DFT results

Within r2SCAN+rVV10, rock salt-type AlN:Dy (16.7% of cations) (stress-free, Al40Dy8N48 SQS supercell, one configuration) (remark: not checked against measurements) is found to have a lattice parameter a of 4.238 angstrom. Within transition-state theory on optB88-vdW//r2SCAN+rVV10, the reaction [CHO2]* + HfCl4 → Cl* + [CHO2]HfCl3 at a full inhibitor layer of HCOOH (bound by HCOOH + OH* → CHO2* + H2O; 4.1 per nm²), less one molecule per cell, on amorphous SiO2 with 4.1 OH per 100 Å² of surface (1.45 nm² supercell, gas pressure 10 Pa) (remark: not checked against measurements; an unconfirmed saddle; one patch of a glass that a learned potential made; the slab has a lower form; with estimated vibrations) is found to have a log10[k(250 °C)/s⁻¹] for the adsorbed precursor state reacting of 6.4. Within HSE, H interstitial close to the Si(001)/Si3N4 interface (7.2 Å into Si, measured from interface 1, 2 Si bonds (q = +1), 1 Si bonds (q = -1)) (remark: one site in one model; a metastable level; this method missed its lab check) is found to have a (+1/0) charge transition level above the Si VBM of 0.94 eV, a trap depth below the Si conduction band, +1/0 transition of 0.19 eV, a (+1/0) charge transition level above the VBM of amorphous Si3N4 of 2.50 eV, an energy from the +1/0 transition level up to the amorphous Si3N4 CBM of 1.95 eV, a (0/-1) charge transition level above the Si VBM of 0.67 eV and a trap depth below the Si conduction band, 0/-1 transition of 0.46 eV. Within transition-state theory on rev-vdW-DF2//r2SCAN+rVV10, tris(cyclopentadienyl)lanthanum adsorbed on bare W(110) (1.13 nm² cell, gas at 10 Pa) (remark: this method missed its lab check on desorption; crowded by its periodic images; the adsorbed molecule has a nearly broken bond) is found to have a log10 of the equilibrium site occupancy (fraction of sites) by the intact molecule at 250 °C, neglecting reactions of 0.0. The oxygen-oxygen pair (O_i–O_i) in beta-Si3N4 (P6_3/m, no. 176) (defect charge -1, electron spin 1/2, point symmetry ~C1) was studied in DD-PBE0 on HSE06 geometries, where its sum of N atomic spin populations equals 0.88 electrons, its sum of O atomic spin populations equals 0.08 electrons and its sum of Si atomic spin populations equals 0.04 electrons. *SiF3CH3 → *SiF2CH3 + *F over Ru(0001) was studied in optB88-vdW//rev-vdW-DF2 (remark: the same calculation in rev-vdW-DF2 missed its lab check; DFT didn't follow the whole path), where its transition-state energy relative to the adsorbed reactant equals 0.50 eV and its transition-state energy relative to the gas-phase reactant equals 0.11 eV. Within ωB97M-V/SMD//B3LYP-D4 with no outer waters, [GaF2(OH)(H2O)3] in water (singlet state, octahedral geometry) is found to have an IAO partial charge of Ga of 1.37 e, an IAO atomic charge averaged over the F ligands of -0.68 e, an IAO charge on the hydroxide ligand of -0.58 e, a mean IAO charge of the aqua ligands of 0.19 e and a max q_IAO(H) of 0.439 e. the fourth transition state in the aqueous cleavage of the Si-N bond of SiF3-NHSi(OH)3 (a cluster model of silicon nitride) by HF with H3O⁺ (3 further explicit waters, etchant at 1 mol/L, its parts already together, associative path; at this point: Si-N breaks and H transfer) was studied in B3LYP-D4/C-PCM, where its Si–N(leaving group) distance equals 3.040 angstrom and its imaginary frequency magnitude equals 55 cm^-1. Within scalar-relativistic r2SCAN, the N–K pair (neutral atoms, isolated) (positive sign corresponds to δ+ on K, lowest electronic state obtained) is found to have a dipole at 0.8 Å internuclear separation of -0.11 D, a dipole at 0.9 Å internuclear separation of 1.22 D, a dipole at 1 Å internuclear separation of 2.44 D, a dipole at 1.1 Å internuclear separation of 3.41 D, a dipole at 1.2 Å internuclear separation of 4.12 D and a dipole at 1.3 Å internuclear separation of 4.64 D. Within r2SCAN ΔSCF on r2SCAN+rVV10 geometries, a surface Ru atom (bonded to 6 Al and 4 Ru, and to 2 C of the adsorbate; 0.2 Å above the adsorbate-free surface's top heavy atom; one of 2 alike) beside intact adsorbed Cr(CO)6 on bare RuAl(110) (coverage 1.00 per nm²) (remark: its lab check passed, but had no case like this; at best metastable, as a reacted form is lower) is found to have a Ru 3d5/2 CLS relative to the substrate component of 0.53 eV, an initial-state term of ΔEB(Ru 3d5/2) relative to the substrate line of 0.46 eV and a ΔBE_final(Ru 3d5/2) vs. substrate peak of 0.07 eV. SiFI3* -> SiI3* + F* on PtSi(011) with Si termination, in the b < a < c setting was studied in harmonic transition-state theory on r2SCAN+rVV10//rev-vdW-DF2 (remark: the same calculation in rev-vdW-DF2 missed its lab check on barriers; the path may rise further; only an estimate, as no saddle converged; further bonds break past the saddle), where its log10 of the reactive uptake coefficient per gas-surface collision at T = 300 °C equals -0.4. Within r2SCAN+rVV10, the reaction MoO2Cl2 → MoO2Cl* + Cl* at a full inhibitor layer of acetylacetone (enol) (bound by Hacac → C5H7O2* + ½ H2; 3.4 per nm²) on bare TiN(100) slab (1.78 nm² of surface per supercell) (remark: not checked against measurements; the adsorbed precursor is ionized, so this holds only at about one per cell) is found to have an activation barrier from the adsorbed state of 1.22 eV. Na on Sc's site in ScAl7N8 (Cm) (an ordered alloy) was studied in HSE (remark: this charge state isn't settled), where its distance between Na and its nearest neighbor N in the +4 charge state equals 2.30 angstrom, its off-centre displacement of the Na atom at charge +4 equals 1.31 angstrom, its distance between Na and its nearest neighbor N in the -1 charge state equals 2.14 angstrom and its off-centre displacement of the Na atom at charge -1 equals 0.07 angstrom. Within r2SCAN + Boltzmann transport with a constant mean free path, Sr3In11 (Immm) (r2SCAN structure, axes a < b < c) (remark: this method missed its lab check; the bands' parts of the mean Hall coefficient nearly cancel, so unequal scattering could change even its sign) is found to have an apparent carrier conc. n_Hall at 295 K (from magnitude of avg. RH) of 6.25 ×10²² cm⁻³ and a Hall mobility at 295 K divided by the mean free path in nm of 0.472 cm²/Vs. Within HISS, interstitial cobalt (Co_i) in monoclinic HfO2 (total magnetization (μB): 2 for q = +1, 1 for q = 0, metastable minimum for q = 0) (remark: the host also self-traps holes; such values missed their lab check) is found to have an Eem for hole capture at q = 0 (vertical, if radiative) of 4.51 eV. A boron atom occupying a carbon lattice site (B_C) in 4H-SiC (P6_3mc, no. 186) (4H polytype, charge +1, spin 1, on the quasi-cubic site of C, about Cs symmetry, nucleus: Si with 4 C at 1.88 to 1.90 Å, 4.77 Å from the atom with the most spin, mean of 2 alike) was studied in HSE (remark: the ground state is unsure), where its Voronoi spin population of the atom equals 0.012 electrons, its integrated s spin density inside the atomic PAW sphere equals -0.001 electrons, its local p-channel spin population (PAW-sphere projection) equals 0.008 electrons and its d-orbital spin population in the atom's PAW sphere equals 0.006 electrons. S substituting for Ni at the coincidence interface of Pnma NiSi(010) with Ta-terminated WC-type TaN(0001) (area per solute 1.42 nm², supercell with 5:19 surface cells, rotation angle 7.4°, in-plane strains in TaN of 3.5% and -3%) was studied in RPBE (remark: the same calculation in r2SCAN missed its lab check; an idealized interface, with no sites tried inside the TaN; the conductor would break within itself first), where its change in Griffith work of interfacial separation per solute atom (Rice-Wang, negative if embrittling), solute on the TaN fracture surface equals -3.54 eV. Within ωB97M-V//ωB97X-D3(BJ), F⁻ formation from gas-phase WH2F2⁻ by neutral loss of WH2F (remark: not checked against measurements; a ground state's spin is unsure) is found to have a fragmentation energy at 0 K of 3.42 eV. Within LAK on r2SCAN geometries, an O atom (bonded to 1 Ga and 2 Zn; 2.49 Å from the defect) at an O vacancy holding two H (charge +2; as one H on metal and a hydroxyl; the missing O was bonded to 2 In, 1 Ga and 1 Zn; nearest metals In at 2.0 Å, Zn at 2.1 Å, Ga at 2.3 Å, In at 2.8 Å and Zn at 3.2 Å) in amorphous InGaZnO4 (remark: such values missed their lab check; a learned potential made the glass) is found to have a C_Q (e²qQ/h) of ¹⁷O of 5.35 MHz. the gas-phase reaction MoO2Br2 + Si(OCH3)(OSiH3)3 → MoO2(CH3O)Br + SiBr(OSiH3)3 (second reactant: a molecular model of a methoxy group; surface modeled: silica) was studied in PW6B95-D3(BJ)//ωB97X-D3(BJ) (remark: not checked against measurements), where its ΔrH(298 K) equals 34.8 kJ mol⁻¹. Within rev-vdW-DF2, cyclo[C(CH2CH3)(SiH2)CHCHCHCH]* + * → cyclo[C(CH2CH3)(SiH)CHCHCHCH]* + H* on NiSi(111) (Ni/Si-terminated) (remark: this method missed its lab check; the surface itself rearranges; a lower path, on which other bonds change too, may exist; the barrier may be too low, as DFT didn't follow the whole path) is found to have a transition-state energy relative to the adsorbed reactant of 0.25 eV. Within RPBE//rev-vdW-DF2, the reaction Co(CH3N(CH3)CH2CHN(CH3)CH3)* → Co* + CH3N(CH3)CH2CHN(CH3)CH3* on Al/Co-terminated CoAl(110) (remark: this method puts whole depositions too far uphill; may include the slab's own magnetism; the program warned about an electronic state) is found to have a ΔEr (each adsorbed species calculated separately) of 0.48 eV. the perovskite modification of SrCeO3 (fully relaxed Pnma, axes apc ≤ bpc ≤ cpc, single-domain response at 0 K and constant strain) was studied in r2SCAN+rVV10 with PBEsol's Born charges and ε∞ (remark: not checked against measurements), where its a-axis relative permittivity between −1 and +1 MV/cm equals 33.3, its electric-field-induced polarisation in the a direction at 1 MV/cm equals 2.86 μC/cm2 and its capacitive energy density at an a-axis electric field of 1 MV/cm equals 1.45 J/cm³. Within HSE, a tantalum atom occupying a germanium lattice site (Ta_Ge) in orthorhombic GeSe (remark: a charge may not be stable; a further charge may be stable) is found to have a max. stable charge state q of 3 e and a lowest thermodynamically stable charge state of -2 e.